r²SCAN gives LaRuSiN in P4/nmm an atomic volume of 16.6 Å^3/atom.
r2SCANh predicts that Nb16Ca7BaO32 in Cm, #8 has a net spin moment of 0.00 μ_B/atom.
r²SCAN gives Ga4FeMn3 in P4/mmm, #123 (remark: the magnetic order is undecided) a largest local moment of 3.40 μB, a volume magnetization μ_0M of 0.08 T, an unsigned degree of spin polarisation at E_F of 21 % and an energy of the lowest non-ferromagnetic order relative to the ferromagnetic state of -65 meV per magnetic atom.
r2SCAN+rVV10 predicts that GaCsTe2 in I-42d, #122 has a formation enthalpy of -0.83 eV per atom.
HSE06+D3 predicts that PbLi2GeO4 in I-42m, #121 has an atomic volume of 11.7 Å^3/atom.
r²SCAN predicts that Nb3Ni in Pm-3n has a formation enthalpy of -0.07 eV per atom.
r²SCAN gives the (100) facet of Ir4Sc5Si10 in P4/mbm, #127 a surface energy σ of 1.78 J m-2.
GGA-PBEsol gives the (103) facet of Ga2Th in I4_1/amd, #141 a surface energy σ of 1.48 J m-2.
r²SCAN predicts that the (104) facet of CuPd3Sc4 in P4/mmm, #123 has a surface energy σ of 1.32 J m-2.
r²SCAN predicts that V6GeAs in Pm-3, #200 has a modulus of rigidity (G) of 99 GPa and a Young's modulus of 256 GPa.
r²SCAN gives the (201) facet of Zr6O in P222_1, #17 an E_vac − E_F of 3.75 eV.
r²SCAN gives Mg2AgIn in P4/mmm a net spin moment of 0.00 μ_B/atom.